At the PBE level, AcPdPbBi [P4/nmm, #129] shows a magnetization M of 0.00 μB/atom.